Calculated properties

LDA predicts that Ru2CoPtSi8 (P2/m) has an average nearest-neighbor distance at the 8-coordinate Pt site of 2.494 angstrom.